Task: estimate the scalar-relativistic MP2 result for a single gas-phase pair of neutral I and Hg atoms (lowest state found, head-on (180° c.m. scattering), c.m. energies) (remark: not checked against measurements).
Answer: closest-approach distance at 1 eV 2.236 Å, closest-approach distance at 3 eV 2.075 Å, closest-approach distance at 10 eV 1.837 Å, closest-approach distance at 30 eV 1.584 Å, closest-approach distance at 100 eV 1.296 Å and closest-approach distance at 300 eV 1.045 Å

Q: What does r2SCAN meta-GGA give for the P21/c monoclinic phase of ZrO₂ with Ge dopants occupying 6.25% of cation sites (coherent with the (001) plane of the polar phase at 0% biaxial strain, in its own most stable orientation, one SQS supercell (Zr₃₀Ge₂O₆₄)) (remark: not checked against measurements)?
A: The total energy difference with respect to the Pca2_1 ferroelectric film is -19.2 meV per formula unit.

Q: What does PBE0-D3(BJ) on r2SCAN+rVV10 geometries give for the reaction Si-CH3 + H2 → Si-H + CH4 of one molecule with one Si-CH3 bond in hydrogenated amorphous silicon carbide (SiC:H) with 42% H (modelled as Si40C44H60) (at one 1.89 Å bond picked for a low transition state, with the attacked Si bonded to 3 C and 1 Si, and the leaving C to 3 H and 1 Si at angles of 107°, 107° and 119° to the bond) (remark: the glass is a bond-switching model)?
A: The calculated zone-center band gap of the bare supercell before adding the molecule is 4.67 eV, the calculated band gap E_g of the simulation cell (Γ point, pre-reactive complex) is 4.66 eV, the calculated E_g (Γ point, TS) is 4.14 eV and the calculated cell bandgap at the Γ point after the reaction is 4.65 eV.

Task: estimate the ωB97M-V//ωB97X-D3(BJ) result for gaseous InF2(py) (name: difluoro(pyridine)indium) (remark: not checked against measurements).
Answer: adiabatic EA (anion relaxes to weakly associated fragments) 2.54 eV

Q: What does PBEsol (partly with r2SCAN force constants) + T-matrix and Boltzmann transport give for interstitial Li (Liᵢ) in AsGa (1E20 defects/cc, defect charge +1, free-carrier scattering off) (remark: the same calculation in r2SCAN missed its lab check on dopants that give free carriers; the defect's scattering is probably a little low)?
A: The mean defect scattering rate of 0.5 THz phonons is 0.0034 ns⁻¹, the mean defect scattering rate of 1 THz phonons is 0.090 ns⁻¹, the mean defect scattering rate of 1.5 THz phonons is 1.2 ns⁻¹, the mean defect scattering rate of 2 THz phonons is 13 ns⁻¹, the mean defect scattering rate of 3 THz phonons is 40 ns⁻¹ and the mean defect scattering rate of 4 THz phonons is 8.3 ns⁻¹.

Task: estimate the r2SCAN on HSE06 geometries result for Zn on the In site (Zn_{In}) in GaInO₄Zn (P2/m, #10) (Ga and Zn ordered in rows, charge +1, spin 1, on the In site with 6 O at a mean 2.19 Å, about Cs symmetry, nucleus: Zn with 6 O at 2.05 to 2.24 Å, part of the defect, 2.09 Å from the atom with the most spin).
Answer: eQV_zz/h (⁶⁷Zn) 11.2 MHz and ∫(ρ↑ − ρ↓) dV over the atom's Voronoi cell 0.068 electrons

Task: estimate the scalar-relativistic Hartree-Fock result for a single gas-phase pair of neutral V and Pd atoms (zero of energy at infinitely separated atoms, lowest electronic state obtained) (remark: not checked against measurements).
Answer: V(r = 0.6 Å) 992.9 eV, V(r = 0.7 Å) 548.8 eV, V(r = 0.8 Å) 314.9 eV, V(r = 0.9 Å) 188.7 eV, V(r = 1 Å) 116.9 eV and V(r = 1.1 Å) 73.35 eV

Q: What does r2SCAN meta-GGA give for Pd on Si's site in diamond cubic Si (Fd-3m) (net spin 0 μB at charge 0 and 1 μB at charge -1) (remark: the spin is unsure; the carrier changes its orbital on the way; such barriers missed their lab check, and real ones can be far lower)?
A: The Marcus electron-capture barrier, q = 0 is 0.00 eV.

Q: What does scalar-relativistic r2SCAN give for an isolated pair of neutral Ar and K atoms (lowest electronic state found, the interaction energy over the bare nuclei's repulsion) (remark: not checked against measurements)?
A: The V(r)/[Z₁Z₂e²/(4πε₀r)] at a separation of 1.6 Å is 0.00475, the V(r)/[Z₁Z₂e²/(4πε₀r)] at a separation of 1.8 Å is 0.00278, the V(r)/[Z₁Z₂e²/(4πε₀r)] at a separation of 2 Å is 0.00156, the V(r)/[Z₁Z₂e²/(4πε₀r)] at a separation of 2.2 Å is 0.000846, the V(r)/[Z₁Z₂e²/(4πε₀r)] at a separation of 2.4 Å is 0.000452 and the V(r)/[Z₁Z₂e²/(4πε₀r)] at a separation of 2.6 Å is 0.000243.

Q: What does HSE06 ΔSCF on r2SCAN+rVV10 geometries give for a C atom (in C4H12HfO4; bonded to 3 H and O; C-O 1.46 Å) of reacted Hf(OMe)4 (inserted into a surface Ge-Si bond) on H:Si₀.₅Ge₀.₅(100)-(2×1) with both atoms of every dimer singly H-terminated (areal coverage of 0.82 per square nanometer) (remark: not checked against measurements; one random arrangement of the alloy; other products may be lower; less sure, as electrons probably drifted into a level that the hole pulls down)?
A: The binding-energy shift of the C 1s photoemission line relative to C attached to 3 H and one O in gaseous tetramethoxyhafnium is -0.44 eV.

Task: estimate the LAK on r2SCAN geometries result for an O atom (neighbours Ga at 1.94 Å (which has 5 O), In at 2.04 Å (3 O), In at 2.29 Å (7 O); 4.13 Å from the defect) at an O vacancy (charge +1; the missing O was bonded to 1 In and 2 Ga; nearest metals Ga at 1.5 Å, Ga at 2.1 Å, In at 2.2 Å, Ga at 3.4 Å and Ga at 3.4 Å) in amorphous indium gallium oxide with an atomic In:Ga ratio of 1:2 (remark: not checked against measurements; a learned potential made the glass; this form is never the stable one in HSE06).
Answer: ¹⁷O Fermi contact term -15.0 MHz, smallest-magnitude principal value of the ¹⁷O hyperfine tensor -3.8 MHz, ¹⁷O hyperfine principal value (intermediate in magnitude) -4.7 MHz and principal value of A(¹⁷O) with the largest magnitude -36.5 MHz

Task: estimate the r2SCAN meta-GGA result for C on O's site next to interstitial H in β-Ga2O3 (C2/m) (charge +1, on the O site with 3 Ga at 1.84 to 1.94 Å, atom: C with 1 O at 1.61 Å and 3 Ga at 1.93 to 1.98 Å, part of the defect).
Answer: QTAIM atomic charge of C in the ground state -0.77 e

Q: What does B2GP-PLYP-D3(BJ)//ωB97X-D3(BJ) give for the gas-phase ion-pair formation e⁻ + AlH(nPr) → AlH⁻ + nPr⁺ (rearranged) + e⁻ (remark: not checked against measurements)?
A: The 0 K thermochemical limit for the reaction is 8.83 eV.

Task: estimate the HISS result for As on Si's site in alpha-quartz SiO2 (P3221) (net spin 1 μB at charge 0 and 0 μB at charge -1) (remark: one charge is never the lowest (negative U); such values missed their lab check).
Answer: vertical emission energy for radiative capture of an electron by the defect in charge state 0 1.90 eV, vertical defect-to-conduction-band transition energy, initial charge -1 5.60 eV, vertical emission energy for radiative hole capture at charge state -1 3.38 eV and E_abs for hole photoemission to the valence band from q = 0 (vertical) 7.08 eV

Q: What does r2SCAN + Kubo-Greenwood on PBEsol geometries give for Si lattice sites left vacant at random in Hf₂Si (I4/mcm, #140) (c = 6.2/100 per lattice site, or 19% relative to Si sites only, static ions, directional average) (remark: not checked against measurements)?
A: The ρ_res is 114 uOhm cm and the specific residual resistivity of the defects ρ_0/c is 18 μΩ cm per % of sites.

Q: What does ωB97M-V//ωB97X-D3(BJ) give for removal of one neutral chlorine atom from NiCl₂(PH₃)⁺ in vacuum to leave NiCl(PH₃)⁺ (remark: not checked against measurements)?
A: The D(0 K) is 1.93 eV.

Q: What does PW6B95-D3(BJ)//ωB97X-D3(BJ) give for the gas-phase ligand exchange Ir(EtCp)(chd) + Al(CH3)3 → Ir(CH3)(chd) + Al(EtCp)(CH3)2 (chd: 1,3-cyclohexadiene) (remark: not checked against measurements)?
A: The TS enthalpy at 298 K relative to separated reactants (singlet pathway, step 1 of 2) is 75.7 kJ/mol.

Q: What does r2SCAN-D4//ωB97X-D3(BJ) give for dissociative ionization of gas-phase RhClBr by electron impact to give RhBr⁺ + Cl + 2e⁻ (remark: not checked against measurements)?
A: The 0 K thermochemical limit for the reaction is 11.96 eV.

Task: estimate the ωB97M-V//ωB97X-D3(BJ) result for the gas-phase dissociative ionization e⁻ + GaH2(OtBu) → GaH2 + OtBu⁺ (rearranged) + 2 e⁻ (remark: not checked against measurements).
Answer: 0 K thermochemical limit for the reaction 9.86 eV

Task: estimate the r2SCAN meta-GGA result for MoSi₂ (I4/mmm, #139) (C11b phase, sheared on the (110) plane in the [11̄1] direction at a fixed hydrostatic pressure of −2 GPa, remaining stresses relaxed, stress and strain measured from the hydrostatically loaded crystal).
Answer: volume strain ε_V under 1.4% applied shear strain 0.0 %, volume strain ε_V under 3.5% applied shear strain 0.1 %, volume strain ε_V under 7% applied shear strain 0.3 %, volume strain ε_V under 10.5% applied shear strain 0.7 %, volume strain ε_V under 14% applied shear strain 1.2 % and volume strain ε_V under 17.5% applied shear strain 1.9 %

Q: What does rev-vdW-DF2 give for the reaction Cu(cyclo[CH2CH2CHCHCH2CHCHCH])* → Cu* + cyclo[CH2CH2CHCHCH2CHCHCH]* on Al-terminated θ-CuAl2(001) (remark: this method puts whole depositions too far uphill; the surface itself rearranges)?
A: The ΔE of reaction with adsorbates at infinite separation is 0.14 eV.

Task: estimate the RPBE//rev-vdW-DF2 result for adsorbed SiI₃CH₂CHCH₂ on Ni–Si-terminated NiSi(010) (lattice constants ordered b < a < c) (remark: the same calculation in rev-vdW-DF2 missed its lab check).
Answer: E_ads (negative if bound) -0.54 eV and formation energy referenced to gas-phase CH₄, SiH₄, HI and H₂ 0.95 eV

Q: What does HSE06 ΔSCF on r2SCAN+rVV10 geometries give for a surface O atom (bonded to H and Al, and to Ge of the adsorbate; 0.1 Å below the adsorbate-free surface's top heavy atom) beside intact adsorbed GeCl4 on a-Al₂O₃ (7.2 OH/nm²) (areal coverage of 0.90 per square nanometer) (remark: its lab check passed, but had no case like this; one small patch, and a learned potential made the glass; the surface is metastable, as it has a lower form; a bond of the surface opens)?
A: The O 1s core-level binding energy (CLBE, from the surface's pre-adsorption vacuum level, aligned to one measured peak) is 537.65 eV and the O 1s CLS relative to the substrate component is 1.66 eV.

Task: estimate the DD-RSH-CAM result for a Ta substitutional on Pb (Ta_{Pb}) in macedonite (O₃PbTi).
Answer: free-to-bound emission linewidth at room temperature (hole capture in charge state +2) 0.62 eV

Q: What does transition-state theory on optB88-vdW//r2SCAN+rVV10 (no better than guessing on published processes) give for the initial uptake of tricarbonyl(trimethylenemethane)ruthenium after the inhibitor (dimethylamino)trimethylsilane (100 Pa; a full layer wherever it stays) on bare Ru(0001) as against amorphous InGaZnO₄ with 6.9 × 10¹⁴ OH/cm² (precursor pressure of 10 Pa) (remark: r2SCAN+rVV10 missed its lab check on sticking probabilities; first steps on ideal surfaces, not a film's selectivity; one patch of a glass that a learned potential made; the slab has a lower form; this approach missed its lab check on selectivity; uptake on InGaZnO4 is rough; uptake on Ru(0001) is rough)?
A: The log10 of the uptake rate ratio of Ru(0001) to InGaZnO₄ at 150 °C is 23.2, the log10 of the uptake rate ratio of Ru(0001) to InGaZnO₄ at 250 °C is 18.6 and the log10 of the uptake rate ratio of Ru(0001) to InGaZnO₄ at 350 °C is 15.5.

Q: What does PBEsol on HSE06 geometries give for C on O's site in wurtzite ZnO (P63mc) (charge 0, spin 1, about C1 symmetry, nucleus: O with 4 Zn at 1.98 to 2.01 Å, 3.15 Å from the atom with the most spin)?
A: The Fermi contact hyperfine coupling a_iso of ¹⁷O is -11.9 MHz, the ¹⁷O anisotropic hfi parameter (A∥ − a)/2 is -4.51 MHz and the ∫(ρ↑ − ρ↓) dV over the atom's Voronoi cell is 0.057 electrons.

Q: What does r2SCAN meta-GGA give for a Zn atom (bonded to 4 O; 3.98 Å from the defect) at an O vacancy holding one H (charge -1; as H on metal; the missing O was bonded to 1 In and 3 Zn; nearest metals Zn at 1.8 Å, Zn at 2.2 Å, In at 2.3 Å, Zn at 2.5 Å and Zn at 3.1 Å) in amorphous indium zinc oxide with an atomic In:Zn ratio of 1:5 (remark: not checked against measurements; a learned potential made the glass; it may ionize in a larger cell; metals trap two of the electrons, and in HSE06 such forms are almost never as stable as charge +1; without the cell's charged background, about 0.2 eV higher per unit of positive charge; with the core hole its sign may differ)?
A: The initial-state zinc 1s core-electron binding energy minus its mean value in the film without defects is 0.30 eV and the initial-state Zn 1s core-level shift (CLS) from the same atom's binding energy in the pristine structure is -0.02 eV.

Q: What does PBE0-D3(BJ) on r2SCAN+rVV10 geometries give for one HF molecule in B- and P-doped silica glass with B:P:Si = 3:2:14 (simulated as Si₂₈B₆P₄O₇₅) (deepest energy well in a single cell, centered 2.12 Å from the closest atom of the undisturbed matrix, with a closest contact of 1.47 Å between H and O) (remark: not checked against measurements; the glass is a bond-switching model; for the intact gas, which may also react with the glass)?
A: The solution energy E_sol (gas-phase reference, negative = bound) is -0.38 eV.

Q: What does PBE0-D3(BJ)//ωB97X-D3(BJ) give for the dipolar dissociation (DD) channel e⁻ + ReO₂(NH₂) → O⁻ + [ReO(NH₂)]⁺ + e⁻ (gas phase) (remark: not checked against measurements)?
A: The 0 K thermochemical limit for the reaction is 13.57 eV.

Task: estimate the optB88-vdW//rev-vdW-DF2 result for (CH3)2NNH2 adsorbed on Rh(111) precovered with 7.9 NH per nm² (1.01 nm² cell) (remark: the same calculation in rev-vdW-DF2 missed its lab check on clean surfaces; it binds differently on the clean surface).
Answer: ΔΔE_ads vs. clean surface (positive = weaker binding) 0.98 eV

Q: What does B2GP-PLYP-D3(BJ)//ωB97X-D3(BJ) give for the gas-phase dissociative electron attachment e⁻ + Mo(NtBu)2F2 → Mo(NtBu)2F + F⁻ (remark: not checked against measurements)?
A: The 0 K thermochemical limit for the reaction is 2.34 eV.

Q: What does r2SCAN+rVV10 give for wurtzite AlN with Ti on 4.17% of the cation sites and C on 4.17% of the anion sites (stress-free, one quasi-random Al46Ti2C2N46 cell) (remark: this method missed its lab check)?
A: The ion-clamped dielectric constant perpendicular to c is 4.41 and the ε_∞ parallel to c is 4.75.